DFT results

With HSE06@PBE, we obtain for NaZnAs [P4/nmm] a calculated band-gap energy of 1.23 eV.
With r²SCANh, we obtain for ordered In0.5Al0.5Sb [P-4m2] a calculated band-gap energy of 1.22 eV.
With HSE06 hybrid DFT, we obtain for ordered Ga0.5Al0.5N [R3m] a calculated band-gap energy of 4.01 eV.
Calculations on a (001) film of Mg1 S1 (around 10 Å in thickness) with HSE06@PBE yield a calculated band-gap energy of 3.96 eV.